Simulation summary

ZnEt2 adsorbed on diamond(100)-(2×1), with one H on each dimer atom, associative (non-dissociative) adsorption at 0.99 nm⁻²; r²SCAN+rVV10; min. nonbonded d(Zn···H), Zn in adsorbate, H in surface: 2.87 Å
ZnEt2 adsorbed on Si0.5Ge0.5(100)-(2×1), with one H on each dimer atom, coverage 0.82 per nm², intact; r²SCAN+rVV10 (remark: one random arrangement of the alloy; at best metastable, as a reacted form is lower in r2SCAN+rVV10); min. nonbonded d(Zn···H), Zn in adsorbate, H in surface: 2.40 Å